Calculated properties

| Crystal | Symmetry | Case | Method | Remark | Result | observed |
|---|---|---|---|---|---|---|
| ordered Hf<sub>0.5</sub>Zr<sub>0.25</sub>Ti<sub>0.25</sub>O<sub>2</sub> | C2/m | neutral Hf vacancy, 36-atom simulation cell | DFT (PBE) | doubtful: the moment doesn't fit the electron count, so bands are partly filled on this k-mesh | net spin moment of the cell 2.677 μB; largest spin moment on one atom 0.451 μB | - |
| PtCoO<sub>2</sub> (11-20) surface | R-3m | 8.4-Å-thick slab | DFT (PBEsol) | - | work function 4.7 eV | - |
| PtPb4 | P4/nbm | - | DFT (PBE) | - | density of states within about 0.2 eV of the Fermi level 0.545 states/eV per atom | - |
| ε-FeSi-type nickel monosilicide (001) surface | - | 6.7-Å-thick slab | r2SCAN meta-GGA | - | work function 4.7 eV | NiSi (Pnma): work function 4.84 eV |